Sr2SnO4 (#138), uniaxial [001] strain of -1% by r²SCAN → onset of strong absorption (10 per μm) 4.763 eV, reflectance at 589 nm 10.23 %, refractive index at 589 nm 1.941, extinction coefficient at 589 nm 0.000, refractive index at 193 nm 2.453, extinction coefficient at 193 nm 0.562
BeMnS2 (I-42d) by mBEEF → onset of strong absorption (10 per μm) 3.169 eV, reflectance at 589 nm 18.71 %, refractive index at 589 nm 2.525, extinction coefficient at 589 nm 0.000, refractive index at 193 nm 2.429, extinction coefficient at 193 nm 1.156
Ga3Al5PAs7 (Pm) by PBE0-1/3 → onset of strong absorption (10 per μm) 4.174 eV, reflectance at 589 nm 22.61 %, refractive index at 589 nm 2.813, extinction coefficient at 589 nm 0.000, refractive index at 193 nm 3.481, extinction coefficient at 193 nm 3.351
CsKCa2Bi2 (#99) by TPSS → onset of strong absorption (10 per μm) 1.921 eV, reflectance at 589 nm 34.83 %, refractive index at 589 nm 3.716, extinction coefficient at 589 nm 0.754, refractive index at 193 nm 0.871, extinction coefficient at 193 nm 1.038
Mg2PbZnTe4 (#6), +1.5% uniaxial deformation along [100], cell otherwise fixed by HSE → onset of strong absorption (10 per μm) 2.491 eV, reflectance at 589 nm 27.73 %, refractive index at 589 nm 3.225, extinction coefficient at 589 nm 0.028, refractive index at 193 nm 1.669, extinction coefficient at 193 nm 2.132
Pb2MgMoO6 (#12) by PBE0 → onset of strong absorption (10 per μm) 3.931 eV, reflectance at 589 nm 19.79 %, refractive index at 589 nm 2.603, extinction coefficient at 589 nm 0.000, refractive index at 193 nm 2.587, extinction coefficient at 193 nm 1.218
FrKGaAgCl6 (#216) by RS-DDH → onset of strong absorption (10 per μm) 4.999 eV, reflectance at 589 nm 8.345 %, refractive index at 589 nm 1.812, extinction coefficient at 589 nm 0.000, refractive index at 193 nm 1.826, extinction coefficient at 193 nm 0.206
cubic perovskite CsCdF3 (Pm-3m) by DD-r2SCANH → onset of strong absorption (10 per μm) 9.541 eV, reflectance at 589 nm 3.574 %, refractive index at 589 nm 1.466, extinction coefficient at 589 nm 0.000, refractive index at 193 nm 1.537, extinction coefficient at 193 nm 0.000
YLuCd2P2O2 (#10), in the YLuZn2P2O2 lattice by HSE → onset of strong absorption (10 per μm) 3.403 eV, reflectance at 589 nm 25.57 %, refractive index at 589 nm 3.045, extinction coefficient at 589 nm 0.021, refractive index at 193 nm 1.745, extinction coefficient at 193 nm 2.667
Sc3InO6 (#146) by TM → onset of strong absorption (10 per μm) 4.581 eV, reflectance at 589 nm 14.52 %, refractive index at 589 nm 2.231, extinction coefficient at 589 nm 0.000, refractive index at 193 nm 2.291, extinction coefficient at 193 nm 1.383
CuCd2GaS4 (#31), in the CuCd2GaSe4 lattice by GW (G₀W₀@r2SCAN) → onset of strong absorption (10 per μm) 2.649 eV, reflectance at 589 nm 20.73 %, refractive index at 589 nm 2.646, refractive index at 193 nm 2.033, extinction coefficient at 193 nm 1.293
Sn3PbO8 (#6), biaxial ε∥ = +2%, (001) plane by r²SCAN → onset of strong absorption (10 per μm) 2.523 eV, reflectance at 589 nm 18.40 %, refractive index at 589 nm 2.461, refractive index at 193 nm 1.953, extinction coefficient at 193 nm 0.691
YAlTa2O8 (#3) by HSE → onset of strong absorption (10 per μm) 5.890 eV, reflectance at 589 nm 13.05 %, refractive index at 589 nm 2.131, extinction coefficient at 589 nm 0.000, refractive index at 193 nm 3.084, extinction coefficient at 193 nm 0.690
In4Al2Sb3As3 (#115), biaxial ε∥ = -1.2%, (001) plane by r²SCAN → onset of strong absorption (10 per μm) 1.895 eV, reflectance at 589 nm 36.91 %, refractive index at 589 nm 3.950, refractive index at 193 nm 0.948, extinction coefficient at 193 nm 2.330
BNH5Cl (#36) by HSE06+D3 → onset of strong absorption (10 per μm) 8.020 eV, reflectance at 589 nm 5.111 %, refractive index at 589 nm 1.584, extinction coefficient at 589 nm 0.000, refractive index at 193 nm 1.762, extinction coefficient at 193 nm 0.000
MgLi2SiS4 (P1) by B3LYP → onset of strong absorption (10 per μm) 5.178 eV, reflectance at 589 nm 13.04 %, refractive index at 589 nm 2.130, extinction coefficient at 589 nm 0.000, refractive index at 193 nm 2.958, extinction coefficient at 193 nm 0.907
C5N4 (#161), biaxial ε∥ = +3%, (11-20) plane by rev-vdW-DF2 → onset of strong absorption (10 per μm) 5.981 eV, reflectance at 589 nm 7.898 %, refractive index at 589 nm 1.782, extinction coefficient at 589 nm 0.000, refractive index at 193 nm 3.180, extinction coefficient at 193 nm 0.702
HfO3 (#63) by HSE06+D3(BJ) → onset of strong absorption (10 per μm) 7.981 eV, reflectance at 589 nm 9.607 %, refractive index at 589 nm 1.898, extinction coefficient at 589 nm 0.000, refractive index at 193 nm 2.183, extinction coefficient at 193 nm 0.021
CaZnCdSeO6 (#146), in the CaZnCdTeO6 lattice by HSE (remark: doubtful: a control may not isolate what it is meant to, or may not be quite as described) → onset of strong absorption (10 per μm) 4.505 eV
As4Se2S3 (#15), uniaxial [100] strain of -2.4% by HSE06+D3(BJ) → onset of strong absorption (10 per μm) 2.145 eV, reflectance at 589 nm 33.61 %, refractive index at 589 nm 3.717, refractive index at 193 nm 2.075, extinction coefficient at 193 nm 1.877
Ga5H9 (#107), under 1 GPa pressure by HSE06+D3 → onset of strong absorption (10 per μm) 3.664 eV, reflectance at 589 nm 13.62 %, refractive index at 589 nm 2.170, extinction coefficient at 589 nm 0.000, refractive index at 193 nm 1.849, extinction coefficient at 193 nm 1.369
WSCl4 (P-1) by r2SCAN+rVV10 → onset of strong absorption (10 per μm) 2.298 eV, reflectance at 589 nm 25.06 %, refractive index at 589 nm 2.993, extinction coefficient at 589 nm 0.181, refractive index at 193 nm 1.881, extinction coefficient at 193 nm 1.068
β-MoSi2 (#180), uniaxial [11-20] strain of -1.5% by HSE → onset of strong absorption (10 per μm) 1.727 eV, reflectance at 589 nm 50.20 %, refractive index at 589 nm 5.637, extinction coefficient at 589 nm 1.108, refractive index at 193 nm 3.208, extinction coefficient at 193 nm 3.420 [experiment: unstrained MoSi2 (C11b, I4/mmm): refractive index 4.778 (single crystal, at 1239.8 nm, in the basal plane, ellipsometry)]
CuHg2AlTe4 (#31), -3% uniaxial deformation along [100], cell otherwise fixed by GW (G₀W₀@HSE06) → onset of strong absorption (10 per μm) 2.263 eV, reflectance at 589 nm 31.72 %, refractive index at 589 nm 3.542, extinction coefficient at 589 nm 0.346, refractive index at 193 nm 1.844, extinction coefficient at 193 nm 2.320
Ag6Si2O7 (P2/c), +3% uniaxial strain along [010] by GGA-PBEsol → onset of strong absorption (10 per μm) 1.726 eV, reflectance at 589 nm 21.85 %, refractive index at 589 nm 2.591, extinction coefficient at 589 nm 0.604, refractive index at 193 nm 1.876, extinction coefficient at 193 nm 1.000
KLa2NbO6 (R3) by r²SCAN → onset of strong absorption (10 per μm) 4.500 eV, reflectance at 589 nm 12.78 %, refractive index at 589 nm 2.113, extinction coefficient at 589 nm 0.000, refractive index at 193 nm 2.261, extinction coefficient at 193 nm 0.993
AgCNO (#58) by DD-r2SCANH → onset of strong absorption (10 per μm) 6.908 eV, reflectance at 589 nm 6.895 %, refractive index at 589 nm 1.712, extinction coefficient at 589 nm 0.000, refractive index at 193 nm 2.058, extinction coefficient at 193 nm 0.054
Ba2MgSeO6 (#225) by GGA-PBEsol → onset of strong absorption (10 per μm) 5.513 eV, reflectance at 589 nm 14.72 %, refractive index at 589 nm 2.221, extinction coefficient at 589 nm 0.206, refractive index at 193 nm 2.452, extinction coefficient at 193 nm 0.463
Ca2SnGeO6 (#87) by HSE → onset of strong absorption (10 per μm) 5.332 eV, reflectance at 589 nm 9.356 %, refractive index at 589 nm 1.881, extinction coefficient at 589 nm 0.000, refractive index at 193 nm 2.096, extinction coefficient at 193 nm 0.237
Cu2ZnSiSe4 (#31), under 1.5 GPa pressure by r²SCAN → onset of strong absorption (10 per μm) 2.633 eV, reflectance at 589 nm 27.16 %, refractive index at 589 nm 3.160, extinction coefficient at 589 nm 0.217, refractive index at 193 nm 2.362, extinction coefficient at 193 nm 1.985
MgTe (Fm-3m), +1% uniaxial strain along [001] by mBEEF → onset of strong absorption (10 per μm) 2.959 eV, reflectance at 589 nm 25.99 %, refractive index at 589 nm 3.080, extinction coefficient at 589 nm 0.000, refractive index at 193 nm 1.723, extinction coefficient at 193 nm 2.770
SiH4 (#15), under 4 GPa pressure by HSE06+D3 → onset of strong absorption (10 per μm) 7.412 eV, reflectance at 589 nm 7.658 %, refractive index at 589 nm 1.765, extinction coefficient at 589 nm 0.000, refractive index at 193 nm 2.192, extinction coefficient at 193 nm 0.000